Calculated properties

Q: What does r2SCAN+rVV10 give for SiP (space group P63/mmc)?
A: The formation energy is -0.17 eV atom⁻¹.
Measurements on SiP (Cmc21) find a formation enthalpy of -62 kJ/mol (298 K, relative to white phosphorus).

Task: estimate the r²SCAN result for Ba5Sb3 (space group P4/mmm) (spin-paired calculation).
Answer: formation energy -1.13 eV atom⁻¹